Computed values

LiFe2O2(PO4) (C222) (element: Li) was studied in r2SCAN+U, where its theoretical band gap after complete Li removal equals 0.00 eV.